Formula; Symmetry; System; Theory; Remark; Result
Cu7 O12 Y1(110) slab; Im-3; terminated by a half-occupied layer of O over 2 O and O, from the bulk band edges; HSE06; -; ionization energy 7.61 eV
monoclinic ZrO2; P21/c; Ca on Zr's site next to Cl on O's site; r²SCAN; "the host may rearrange around Ca_Zr–Cl_O(+2); a lower state of Ca_Zr–Cl_O(+2) may be missing; the host may rearrange around Ca_Zr–Cl_O(+1)"; charge-state transition level (2+/+) referenced to the VBM -0.11 eV